With HISS, we obtain for Ta₂ZrC₂Si in I4mm, #107 an atomic volume of 14.0 Å³ per atom.